Computed values

According to r²SCAN, YGa3Cu4O8 (space group C2/m) has a formation energy referenced to the P63/mmc phases of YCuO$_{2}$ and GaCuO$_{2}$ of 89.28 meV atom⁻¹.